Calculated properties

Ge(OH)2 (P-3m1) / r²SCAN+rVV10 / crystal density 3.49 g/cm3 / formation energy with respect to competing phases 407 meV/atom / atomization energy per atom 3.69 eV/atom